Calculated properties

compound & system & method & remark & result \\
\hline
protolytic elimination of HCl from MoCl$_{2}$F$_{3}$ + HF to form MoClF$_{4}$ in the gas phase & - & CCSD(T)//ωB97X-D3(BJ) & the same calculation in ωB97M-V missed its lab check on activation energies; its basis overbinds saddles with such heavy atoms, so the barrier is probably too low & enthalpy of the doublet transition state relative to the separated reactants at 298 K 0.3 kJ/mol \\
gas-phase oxidative-addition pathway from CuI + CH$_{3}$CH$_{2}$I to Cu(C$_{2}$H$_{5}$)I$_{2}$ & - & ωB97M-V//ωB97X-D3(BJ) & this method missed its lab check on activation energies; backside and radical paths weren't searched & H(TS) − H(separated reactants) at 298 K on the triplet (S = 1) surface 209.1 kJ/mol \\
protolytic elimination of C$_{2}$H$_{6}$ from Al(C$_{2}$H$_{5}$)$_{2}$I + HI to form Al(C$_{2}$H$_{5}$)I$_{2}$ in the gas phase & - & CCSD(T)//ωB97X-D3(BJ) & the same calculation in ωB97M-V missed its lab check on activation energies; its basis overbinds saddles with such heavy atoms, so the barrier is probably too low & 298 K activation enthalpy for the singlet channel measured from the separated-reactant asymptote 5.3 kJ/mol \\
the gas-phase silylation NbH3Cp2 + Si2H6 → NbH2(SiH3)Cp2 + SiH4 & - & PW6B95-D3(BJ)//ωB97X-D3(BJ) & not checked against measurements & 298 K activation enthalpy for the singlet channel measured from the separated-reactant asymptote 163.3 kJ/mol \\
the gas-phase protolysis RhCl3F3 + HCl → RhCl4F2 + HF & - & CCSD(T)//ωB97X-D3(BJ) & the same calculation in ωB97M-V missed its lab check on activation energies; a large T1 diagnostic; a ground state's spin is unsure; a species has a lower, rearranged form; its basis overbinds saddles with such heavy atoms, so the barrier is probably too low & enthalpic barrier on the quartet potential energy surface at 298 K with respect to infinitely separated reactants -13.6 kJ/mol \\
gas-phase silyl group transfer between SnCl$_{2}$ and SiHCl$_{3}$ producing Sn(SiCl$_{3}$)Cl and HCl & - & PBE0-D3(BJ)//ωB97X-D3(BJ) & not checked against measurements; the saddle lies below the separated products & 298 K activation enthalpy for the singlet channel measured from the separated-reactant asymptote 111.3 kJ/mol \\
protolytic elimination of HCl from TiCl$_{4}$ + CH$_{3}$SH to form Ti(CH$_{3}$S)Cl$_{3}$ in the gas phase & - & PW6B95-D3(BJ)//ωB97X-D3(BJ) & the same calculation in ωB97M-V missed its lab check on activation energies & 298 K activation enthalpy for the singlet channel measured from the separated-reactant asymptote 68.7 kJ/mol \\
the gas-phase abstraction Cu(iPr-amd) + O → Cu(CH3CH(CH3)NC(CH3)NC(CH3)CH3) + OH & iPr-amd: N,N'-diisopropylacetamidinate & PW6B95-D3(BJ)//ωB97X-D3(BJ) & the same calculation in ωB97M-V missed its lab check on activation energies; the saddle lies below the separated products & H(TS) − H(separated reactants) at 298 K on the triplet (S = 1) surface -179.5 kJ/mol \\
the gas-phase abstraction Rh(MeCp)(chd) + CH3 → Rh(cyclo[CH2CHCHCHCHCH])(MeCp) + CH4 & chd: 1,3-cyclohexadiene & PW6B95-D3(BJ)//ωB97X-D3(BJ) & the same calculation in ωB97M-V missed its lab check on activation energies & enthalpy of the doublet transition state relative to the separated reactants at 298 K 19.4 kJ/mol \\
gas-phase reaction MoO2(acac)2 + SiH3NHSiH3 → MoO(N(SiH3)2)(acac)2(OH) & second reactant: a molecular model of an imide bridge; surface modeled: silicon nitride; acac: acetylacetonate & PBE0-D3(BJ)//ωB97X-D3(BJ) & not checked against measurements; part of the path wasn't followed, so the barrier may be higher & 298 K activation enthalpy for the singlet channel measured from the separated-reactant asymptote 112.9 kJ/mol \\
gas-phase oxidative addition Rh(C$_{2}$H$_{4}$)(acac) + CH$_{4}$ → RhH(C$_{2}$H$_{4}$)(acac)(CH$_{3}$) & acac: acetylacetonate & PBE0-D3(BJ)//ωB97X-D3(BJ) & the same calculation in ωB97M-V missed its lab check on activation energies; the saddle lies below the product & 298 K activation enthalpy for the singlet channel measured from the separated-reactant asymptote -15.7 kJ/mol \\
gas-phase formation of InCl$_{2}$I and SiH$_{2}$ClI from InCl$_{3}$ and SiH$_{2}$I$_{2}$ via ligand exchange & - & r²SCAN-D4//ωB97X-D3(BJ) & not checked against measurements & 298 K activation enthalpy for the singlet channel measured from the separated-reactant asymptote 16.9 kJ/mol \\
gas-phase oxygen transfer TaHCp2 + N2O → TaH(O)Cp2 + N2 & - & ωB97M-V//ωB97X-D3(BJ) & this method missed its lab check on activation energies; strong spin-orbit coupling is left out; a far lower saddle may exist & 298 K activation enthalpy for the singlet channel measured from the separated-reactant asymptote -4.5 kJ/mol \\
gas-phase formation of NbH$_{3}$F$_{2}$ and SiH$_{3}$F from NbH$_{2}$F$_{3}$ and SiH$_{4}$ via ligand exchange & - & PBE0-D3(BJ)//ωB97X-D3(BJ) & not checked against measurements & 298 K activation enthalpy for the singlet channel measured from the separated-reactant asymptote 33.3 kJ/mol \\
gas-phase reaction SiF$_{4}$ + Si(CH$_{3}$)$_{3}$(N(CH$_{3}$)$_{2}$) → SiF$_{3}$N(CH$_{3}$)$_{2}$ + SiF(CH$_{3}$)$_{3}$ & - & r²SCAN-D4//ωB97X-D3(BJ) & not checked against measurements & 298 K activation enthalpy for the singlet channel measured from the separated-reactant asymptote 55.1 kJ/mol \\
the gas-phase protolysis MoBr4 + (CH3)2NNH2 → Mo(CH3N(CH3)NH)Br3 + HBr & - & r²SCAN-D4//ωB97X-D3(BJ) & the same calculation in ωB97M-V missed its lab check on activation energies; the saddle lies below the separated products & H(TS) − H(separated reactants) at 298 K on the triplet (S = 1) surface -10.8 kJ/mol \\
protolytic elimination of CH$_{4}$ from Al(CH$_{3}$)(NH$_{2}$)$_{2}$ + NH$_{3}$ to form Al(NH$_{2}$)$_{3}$ in the gas phase & - & CCSD(T)//ωB97X-D3(BJ) & the same calculation in ωB97M-V missed its lab check on activation energies & 298 K activation enthalpy for the singlet channel measured from the separated-reactant asymptote 51.8 kJ/mol \\
gas-phase protolysis TaH2Cp2F + HF → TaHCp2F2 + H2 & - & r²SCAN-D4//ωB97X-D3(BJ) & the same calculation in ωB97M-V missed its lab check on activation energies & 298 K activation enthalpy for the singlet channel measured from the separated-reactant asymptote 25.6 kJ/mol \\
the gas-phase protolysis AlH(CH3)2 + (CH3)2NNH2 → AlH(CH3N(CH3)NH)(CH3) + CH4 & - & ωB97M-V//ωB97X-D3(BJ) & this method missed its lab check on activation energies & 298 K activation enthalpy for the singlet channel measured from the separated-reactant asymptote 11.2 kJ/mol \\
gas-phase formation of SiClF$_{3}$ and BCl$_{2}$F from SiF$_{4}$ and BCl$_{3}$ via ligand exchange & - & r²SCAN-D4//ωB97X-D3(BJ) & not checked against measurements & 298 K activation enthalpy for the singlet channel measured from the separated-reactant asymptote 107.4 kJ/mol \\
homogeneous gas reaction Al(CH$_{3}$)$_{2}$Cl + NH$_{2}$ → Al(CH$_{2}$)(CH$_{3}$)Cl + NH$_{3}$ (abstraction route) & - & PW6B95-D3(BJ)//ωB97X-D3(BJ) & the same calculation in ωB97M-V missed its lab check on activation energies; the saddle lies below the separated products & enthalpy of the doublet transition state relative to the separated reactants at 298 K -39.1 kJ/mol \\
gas-phase abstraction Co(Me-amd)2 + H → Co(CH3NC(CH3)NCH2)(Me-amd) + H2 & Me-amd: N,N'-dimethylacetamidinate & PBE0-D3(BJ)//ωB97X-D3(BJ) & the same calculation in ωB97M-V missed its lab check on activation energies; spin-contaminated; part of the path wasn't followed, so the barrier may be higher & H(TS) − H(separated reactants) at 298 K on the triplet (S = 1) surface -31.8 kJ/mol \\
the gas-phase protolysis SiH2F2 + H2 → SiH3F + HF & - & r²SCAN-D4//ωB97X-D3(BJ) & the same calculation in ωB97M-V missed its lab check on activation energies & 298 K activation enthalpy for the singlet channel measured from the separated-reactant asymptote 231.7 kJ/mol \\
protolytic elimination of HF from RuO(OH)$_{2}$F$_{2}$ + H$_{2}$O to form RuO(OH)$_{3}$F in the gas phase & - & PW6B95-D3(BJ)//ωB97X-D3(BJ) & the same calculation in ωB97M-V missed its lab check on activation energies & 298 K activation enthalpy for the singlet channel measured from the separated-reactant asymptote 21.5 kJ/mol \\